CaLi₂SiS₄ [I-42m]; DFT (r2SCAN); bulk-to-shear modulus ratio: 1.93; longitudinal speed of sound: 5.99 km s⁻¹; shear wave velocity: 3.32 km s⁻¹; mean acoustic wave velocity: 3.70 km s⁻¹; θD: 410 K; minimum lattice thermal conductivity: 0.98 W/(m·K)
Ru₂YSb₂ [I4/mmm]; DFT (r2SCAN) (remark: metallic, and in good metals electrons carry most of the heat); bulk-to-shear modulus ratio: 2.89; longitudinal speed of sound: 4.71 km s⁻¹; shear wave velocity: 2.29 km s⁻¹; mean acoustic wave velocity: 2.58 km s⁻¹; θD: 278 K; minimum lattice thermal conductivity: 0.68 W/(m·K)
MnY₂B₁₀ [Pbam]; DFT (r2SCAN) (remark: metallic, and in good metals electrons carry most of the heat); bulk-to-shear modulus ratio: 1.67; longitudinal speed of sound: 8.74 km s⁻¹; shear wave velocity: 5.04 km s⁻¹; mean acoustic wave velocity: 5.60 km s⁻¹; θD: 773 K; minimum lattice thermal conductivity: 2.3 W/(m·K)
Zn₃NiSc [Pm-3m]; DFT (r2SCAN) (remark: metallic, and in good metals electrons carry most of the heat); bulk-to-shear modulus ratio: 1.95; longitudinal speed of sound: 5.23 km s⁻¹; shear wave velocity: 2.88 km s⁻¹; mean acoustic wave velocity: 3.21 km s⁻¹; θD: 389 K; minimum lattice thermal conductivity: 1.0 W/(m·K)
Pb₉Cl₂O₈F₁₆ [R-3]; r2SCAN+rVV10; bulk-to-shear modulus ratio: 2.93; longitudinal speed of sound: 3.16 km s⁻¹; shear wave velocity: 1.53 km s⁻¹; mean acoustic wave velocity: 1.72 km s⁻¹; θD: 202 K; minimum lattice thermal conductivity: 0.54 W/(m·K)
CoS6F2 [P-1]; r2SCAN+rVV10; bulk-to-shear modulus ratio: 1.77; longitudinal speed of sound: 3.75 km s⁻¹; shear wave velocity: 2.13 km s⁻¹; mean acoustic wave velocity: 2.37 km s⁻¹; θD: 269 K; minimum lattice thermal conductivity: 0.65 W/(m·K)
Sn₅CaSe₆ [C2/m]; r2SCAN+rVV10; bulk-to-shear modulus ratio: 1.77; longitudinal speed of sound: 4.09 km s⁻¹; shear wave velocity: 2.32 km s⁻¹; mean acoustic wave velocity: 2.58 km s⁻¹; θD: 257 K; minimum lattice thermal conductivity: 0.54 W/(m·K)
In₃Ir₂Hf₃ [P-62m]; DFT (r2SCAN) (remark: metallic, and in good metals electrons carry most of the heat); bulk-to-shear modulus ratio: 2.23; longitudinal speed of sound: 4.16 km s⁻¹; shear wave velocity: 2.20 km s⁻¹; mean acoustic wave velocity: 2.46 km s⁻¹; θD: 271 K; minimum lattice thermal conductivity: 0.65 W/(m·K)
Rh₆ZrSc₅ [Cmmm]; DFT (r2SCAN) (remark: metallic, and in good metals electrons carry most of the heat); bulk-to-shear modulus ratio: 3.33; longitudinal speed of sound: 5.28 km s⁻¹; shear wave velocity: 2.45 km s⁻¹; mean acoustic wave velocity: 2.76 km s⁻¹; θD: 320 K; minimum lattice thermal conductivity: 0.86 W/(m·K)
Ca₂N₂F [C2/c]; DFT (r2SCAN) (remark: metallic, and in good metals electrons carry most of the heat); bulk-to-shear modulus ratio: 1.91; longitudinal speed of sound: 6.55 km s⁻¹; shear wave velocity: 3.64 km s⁻¹; mean acoustic wave velocity: 4.05 km s⁻¹; θD: 492 K; minimum lattice thermal conductivity: 1.3 W/(m·K)
Ru₃ScB₄ [Cmcm]; DFT (r2SCAN) (remark: metallic, and in good metals electrons carry most of the heat); bulk-to-shear modulus ratio: 1.65; longitudinal speed of sound: 7.99 km s⁻¹; shear wave velocity: 4.62 km s⁻¹; mean acoustic wave velocity: 5.13 km s⁻¹; θD: 698 K; minimum lattice thermal conductivity: 2.0 W/(m·K)
ordered Mg₀.₇₅Cd₀.₂₅Te [P-4m2]; r2SCAN+rVV10; bulk-to-shear modulus ratio: 2.99; longitudinal speed of sound: 3.65 km s⁻¹; shear wave velocity: 1.76 km s⁻¹; mean acoustic wave velocity: 1.97 km s⁻¹; θD: 182 K; minimum lattice thermal conductivity: 0.38 W/(m·K)